DFT results

single-layer NbOI2 with the NbOI2 structure, biaxial strain: -2%, starting geometry for relaxation: polar by r2SCAN (remark: not checked against measurements; it has no polar well) -> valence band edge referenced to the upper vacuum level -5.486 eV, conduction band minimum relative to the top vacuum level -4.492 eV
monolayer GeSe in the SnS structure, under -2% uniaxial strain along the armchair direction, zigzag lattice constant fixed, relaxed from a polar initial structure by PBEsol with spin-orbit coupling (remark: not checked against measurements) -> valence band maximum relative to the vacuum above (at 0.80 of the way from Γ to X) -4.197 eV, conduction band minimum relative to the vacuum above (at 0.80 of the way from Γ to X) -3.432 eV
antiparallel bilayer of WS2 in AbA CbC stacking, stacking listed bottom to top, anions in uppercase by LDA (remark: not checked against measurements) -> valence band edge referenced to the upper vacuum level -5.572 eV, conduction band minimum relative to the top vacuum level -4.123 eV
single-layer SnS with the SnS structure, biaxial strain: +4%, starting geometry for relaxation: polar by LDA (remark: not checked against measurements) -> valence band edge referenced to the upper vacuum level -4.971 eV, conduction band minimum relative to the top vacuum level -3.655 eV
AbC AcB-stacked antiparallel bilayer SnS2, P = 8 GPa along the layer normal, ABC notation starting at the bottom, uppercase for anion sites by LDA (remark: not checked against measurements) -> valence band edge referenced to the upper vacuum level -6.361 eV, conduction band minimum relative to the top vacuum level -5.413 eV
stack of α-In2Se3-type In2S3 (fourfold side up), α-In2Se3-type In2S3 (fourfold side up) and α-In2Se3-type In2S3 (fourfold side down) (bottom to top) in AcBbA BaCcB CaAbC stacking, stacking listed bottom to top, anions in uppercase by LDA (remark: not checked against measurements; rough, as the gap is nearly or fully closed) -> valence band edge referenced to the upper vacuum level -6.060 eV, conduction band minimum relative to the top vacuum level -6.100 eV
AbA-BaB-AbA-stacked MoS2/WS2/WS2 heterotrilayer (bottom layer first), site letters run upward, cations lowercase and anions uppercase, layers constrained to equal in-plane lattice constants by HSE06 on r2SCAN+rVV10 geometries (remark: not checked against measurements) -> absolute Γ-point VBM position (referenced to the vacuum above) -5.647 eV, VBM weight on layer 1 from the bottom 13 %, VBM weight on layer 2 from the bottom 60 %, VBM weight on layer 3 from the bottom 27 %, conduction band minimum at K relative to the top vacuum level -4.200 eV, layer 1 contribution to the CBM (layers counted from the bottom) 100 %
antiparallel two-layer stack with SnS2 below, PtSe2 above and atomic planes ordered AbC AcB from the bottom up, site letters run upward, cations lowercase and anions uppercase, layers constrained to equal in-plane lattice constants by rev-vdW-DF2 (remark: not checked against measurements) -> valence band edge referenced to the upper vacuum level -5.827 eV, conduction band minimum relative to the top vacuum level -5.349 eV
4L MoSe2 (AbA BaB AbA BaB), stacking listed bottom to top, anions in uppercase by HSE06 on r2SCAN+rVV10 geometries (remark: not checked against measurements) -> absolute Γ-point VBM position (referenced to the vacuum above) -5.454 eV, VBM weight on layer 1 from the bottom 10 %, VBM weight on layer 2 from the bottom 40 %, VBM weight on layer 3 from the bottom 40 %, VBM weight on layer 4 from the bottom 10 %, conduction band minimum at 0.56 of the way along Γ–K relative to the top vacuum level -3.922 eV
Ab Bc-stacked BN bilayer at 0° twist, P = 4 GPa along the layer normal, ABC notation starting at the bottom, uppercase for anion sites by optB86b-vdW (remark: not checked against measurements) -> valence band edge referenced to the upper vacuum level -5.802 eV, conduction band minimum relative to the top vacuum level -1.438 eV
5-layer stack of WSe2 in AbA BcB CaC AcA BaB stacking, stacking listed bottom to top, anions in uppercase by rev-vdW-DF2 (remark: not checked against measurements) -> valence band edge referenced to the upper vacuum level -5.053 eV, conduction band minimum relative to the top vacuum level -4.007 eV
antiparallel ZrS2/H-MoTe2 heterobilayer with AbA BaC stacking (ZrS2 on top), site letters run upward, cations lowercase and anions uppercase, layers constrained to equal in-plane lattice constants by r2SCAN+rVV10 (remark: not checked against measurements; rough, as the gap is nearly or fully closed) -> valence-band maximum (VBM) at K vs. vacuum above the slab -5.426 eV, VBM weight on layer 1 from the bottom 100 %, VBM weight on layer 2 from the bottom 0.00 %, E_C(M) − E_vac,top -5.405 eV, layer 1 contribution to the CBM (layers counted from the bottom) 2 %, layer 2 contribution to the CBM (layers counted from the bottom) 98 %
single-layer WSe2 on CaC sites between a lower MoSe2 layer on AbA sites and an upper MoSe2 layer on AcA sites, site letters run upward, cations lowercase and anions uppercase, layers constrained to equal in-plane lattice constants by optB86b-vdW (remark: not checked against measurements) -> valence band edge referenced to the upper vacuum level -5.160 eV, conduction band minimum relative to the top vacuum level -4.098 eV
a 3-layer stack of GaSe in AbbA BaaB AbbA stacking, sites lettered from the bottom, anions in capitals by HSE06 on r2SCAN+rVV10 geometries (remark: not checked against measurements) -> valence band maximum at 0.12 of the way from Γ to M relative to the upper vacuum level -5.823 eV, VBM weight on layer 1 from the bottom 25 %, VBM weight on layer 2 from the bottom 51 %, VBM weight on layer 3 from the bottom 25 %, conduction band minimum at Γ relative to the top vacuum level -3.570 eV, layer 1 contribution to the CBM (layers counted from the bottom) 29 %
5-layer stack of MoS2 in AbA BcB CbC BaB AcA stacking, stacking listed bottom to top, anions in uppercase by rev-vdW-DF2 (remark: not checked against measurements) -> valence band edge referenced to the upper vacuum level -5.622 eV, conduction band minimum relative to the top vacuum level -4.705 eV
4-layer stack of H-MoTe2 in AbA BcB AbA BcB stacking, stacking listed bottom to top, anions in uppercase by HSE06 on r2SCAN+rVV10 geometries (remark: not checked against measurements) -> absolute Γ-point VBM position (referenced to the vacuum above) -5.179 eV, VBM weight on layer 1 from the bottom 11 %, VBM weight on layer 2 from the bottom 44 %, VBM weight on layer 3 from the bottom 36 %, VBM weight on layer 4 from the bottom 8 %, conduction band minimum at 0.60 of the way along Γ–K relative to the top vacuum level -3.809 eV
bilayer of α-In2Se3 (fourfold side down) in AbBcA BaAcB stacking, stacking listed bottom to top, anions in uppercase by rev-vdW-DF2 with spin-orbit coupling (remark: not checked against measurements; rough, as the gap is nearly or fully closed; a layer's own planes slip at some shifts, so it may keep its form only by symmetry) -> valence band maximum with respect to the top-side vacuum level, at 0.04 of the Γ→K distance -6.456 eV, VBM weight on layer 1 from the bottom 76 %, VBM weight on layer 2 from the bottom 24 %, conduction band minimum at 0.04 of the way along Γ–K relative to the top vacuum level -6.441 eV, layer 1 contribution to the CBM (layers counted from the bottom) 4 %, layer 2 contribution to the CBM (layers counted from the bottom) 96 %
single-layer GaS on top of polar single-layer α-In2Se3, 2×2 GaS on the tetrahedral side of a √3×√3 polar layer strained to match, 30° twist, P toward GaS by rev-vdW-DF2 with spin-orbit coupling (remark: not checked against measurements) -> valence band maximum relative to the vacuum above (at 0.53 of the way from Γ to K in the supercell's folded zone) -5.417 eV, VBM weight on layer 1 from the bottom 100 %, VBM weight on layer 2 from the bottom 0.00 %, E_CBM at the supercell Γ point with the upper vacuum level set to zero -4.748 eV, layer 1 contribution to the CBM (layers counted from the bottom) 87 %, layer 2 contribution to the CBM (layers counted from the bottom) 13 %
a 6-layer stack of InSe in AbbA BccB AbbA BccB AbbA BccB stacking, sites lettered from the bottom, anions in capitals by optB86b-vdW (remark: not checked against measurements) -> valence band edge referenced to the upper vacuum level -5.532 eV, conduction band minimum relative to the top vacuum level -4.990 eV
AbA CaC-stacked van der Waals heterostructure of monolayer MoSSe (S-Mo-Se, S side down) on monolayer WSe2, site letters run upward, cations lowercase and anions uppercase, layers constrained to equal in-plane lattice constants by rev-vdW-DF2 with spin-orbit coupling (remark: not checked against measurements) -> valence-band maximum (VBM) at K vs. vacuum above the slab -4.396 eV, VBM weight on layer 1 from the bottom 99 %, VBM weight on layer 2 from the bottom 1 %, conduction band minimum at K relative to the top vacuum level -4.020 eV, layer 1 contribution to the CBM (layers counted from the bottom) 0.00 %, layer 2 contribution to the CBM (layers counted from the bottom) 100 %
a parallel bilayer of WSi2N4 on MoSi2N4 in AbBcBbA BcCaCcB stacking, sites lettered from the bottom, anions in capitals, strained to a common lattice by rev-vdW-DF2 with spin-orbit coupling (remark: not checked against measurements) -> absolute Γ-point VBM position (referenced to the vacuum above) -5.357 eV, VBM weight on layer 1 from the bottom 26 %, VBM weight on layer 2 from the bottom 74 %, conduction band minimum at K relative to the top vacuum level -3.709 eV, layer 1 contribution to the CBM (layers counted from the bottom) 100 %, layer 2 contribution to the CBM (layers counted from the bottom) 0.00 %
bilayer of α-In2Se3-type Ga2Se3 (fourfold side down) in AbBcA BaAcB stacking, stacking listed bottom to top, anions in uppercase by optB86b-vdW (remark: not checked against measurements; rough, as the gap is nearly or fully closed) -> valence band edge referenced to the upper vacuum level -6.141 eV, conduction band minimum relative to the top vacuum level -6.080 eV
monolayer NbOBr2 in the NbOI2 structure, structure relaxed starting from a polar configuration by r2SCAN+rVV10 (remark: not checked against measurements) -> valence band maximum relative to the vacuum above (at X) -5.976 eV, conduction band minimum at Y relative to the top vacuum level -4.880 eV
a bilayer of PtSSe (S-Pt-Se from the bottom) on H-MoTe2 in AbA CbA stacking, sites lettered from the bottom, anions in capitals, strained to a common lattice by optB86b-vdW (remark: not checked against measurements) -> valence band edge referenced to the upper vacuum level -4.821 eV, conduction band minimum relative to the top vacuum level -4.275 eV